Calculated properties

Calculations on the band of the antisymmetric N-C stretch of CH3 bonded to N (mixed with the rock of CH3 bonded to N; 3 modes per cell) at the reacting site before the step O-Mo(NMe2)3* → O-MoH(NMe2)2* + MeN=CH2 (earlier: Mo(NMe2)4 binds at O-H and loses NMe2 as HNMe2) on α-cristobalite SiO2(101) slab bearing 4.9 single silanols (≡Si-OH) per square nanometer of surface (in-plane cell area of 1.6 nm²) with r²SCAN+rVV10 (remark: not checked against measurements) yield an IIR per cell (E ⊥ surface) of 14 km/mol.
With rev-vdW-DF2, we obtain for the band of the antisymmetric Si-N stretch of NH bonded to two Si (one mode per cell) at the reacting site after the step N-H* + MoF6 → N-MoF5* + HF on β-Si3N4(0001) surface terminated with 6.0 NH2 and 6.0 NH per nm² (in-plane cell area of 1.5 nm²) (remark: not checked against measurements; other bonds also changed, which the equation doesn't show; the product may have lower forms; less sure, as it couples to atoms that were held) an IIR per cell (E ⊥ surface) of 2.9 km/mol.
With r²SCAN+rVV10, we obtain for the band of the In-O stretch of OH bonded to Al and In (mixed with the bend of OH bonded to Al and In; the higher in wavenumber of 2 such; one mode per cell) at the reacting site before the step O-H* + O-AlMe2* → (O)2AlMe* + CH4 (earlier: AlMe3 monomer binds at O-H and loses Me as CH4) on amorphous InGaZnO4 with 6.9 OH/nm² (in-plane cell area of 1.2 nm²) (remark: not checked against measurements; one small patch, and a learned potential made the glass; noisy force constants) an IIR per cell (E ⊥ surface) of 4.9 km/mol.
Calculations on the band of the C-C stretch of CH3 bonded to C (mixed with the rock of CH3 bonded to C; skeletal bend at C bonded to three C and N; the highest in wavenumber of 3 such; 4 modes per cell) at the reacting site after the step Si-H* + Mo(NtBu)2(NMe2)2 → Si-Mo(NtBu)2(NMe2)* + HNMe2 on H-passivated Si(100)-2×1 surface made up of H–Si–Si–H dimers (in-plane cell area of 1.2 nm²) with r²SCAN+rVV10 (remark: not checked against measurements; the product may have lower forms) yield an IIR per cell (E ⊥ surface) of 10 km/mol.
With rev-vdW-DF2, we obtain for the band of the Hf-O stretch of O bonded to Hf and Mo (mixed with the Mo-O stretch of OH bonded to Hf and Mo; Hf-O stretch of OH bonded to Hf and Mo; the higher in wavenumber of 2 such; one mode per cell) at the reacting site after the step O-H* + MoO2Cl2 → O-MoO2Cl* + HCl on amorphous HfO2 with 6.7 OH/nm² (in-plane cell area of 1.2 nm²) (remark: not checked against measurements; one small patch, and a learned potential made the glass; the product may have lower forms) an IIR per cell (E ⊥ surface) of 0.7 km/mol.
Calculations on the band of the Al-O stretch of OH bonded to Al (mixed with the bend of OH bonded to Al; motion of the slab's own bonds; the higher in wavenumber of 2 such; 2 modes per cell) on AlN(0001) with Al on-top site coverages θ(OH) = 0.75 and θ(H2O) = 0.25 (in-plane cell area of 1.0 nm²) with DFT (PBEsol) (remark: not checked against measurements; the slab has an unscreened polarization field) yield an IIR per cell (E ⊥ surface) of 180 km/mol.
Calculations on the band of the C-H stretch of CH2 bonded to C and N (mixed with the symmetric C-H stretch of CH3 bonded to N; antisymmetric C-H stretch of CH2 bonded to C and N; the lower in wavenumber of 2 such; one mode per cell) at the reacting site after the step Ge-H* + Hf(NEtMe)4 → Ge-Hf(NEtMe)3* + HNEtMe on Ge(100)-(2×1), with one H on each dimer atom (1.3 nm² cell) with r²SCAN+rVV10 (remark: not checked against measurements; the product may have lower forms) yield an IIR per cell (E ⊥ surface) of 0.0 km/mol.
Calculations on the band of the in-plane vibration of H bonded to three Ru (the higher in wavenumber of 2 such; one mode per cell) at the reacting site after the step OMe* → H2C=O* + H* (earlier: OMe is adsorbed alone) on bare Ru(0001) (1.0 nm² cell) with r²SCAN+rVV10 (remark: not checked against measurements; the product may have lower forms) yield an IIR per cell (E ⊥ surface) of 0.2 km/mol.